First-principles data

r2SCAN with HSE06's shift predicts that amorphous B2O3-SiO2-CaO (38 mol% CaO and 22.7 mol% B2O3, balance SiO2) (remark: a learned potential made the glass) has a theoretical E_Tauc of 6.73 eV and a refractive index at 633 nm of 1.594.

r2SCAN with HSE06's shift gives amorphous Ta2O5-Bi2O3-GeO2 (42.9 mol% Bi2O3 and 9.5 mol% GeO2, balance Ta2O5) (remark: a learned potential made the glass) a theoretical E_Tauc of 4.12 eV and a refractive index at 633 nm of 2.235.

r2SCAN with HSE06's shift predicts that amorphous Si0.7Mg0.3O0.7N0.67 (remark: a learned potential made the glass) has a theoretical E_Tauc of 5.03 eV and a refractive index at 633 nm of 1.808.

r2SCAN with HSE06's shift predicts that amorphous Bi2O3-BaO (37.9 mol% Bi2O3, balance BaO) (remark: a learned potential made the glass) has a theoretical E_Tauc of 3.04 eV and a refractive index at 633 nm of 2.139.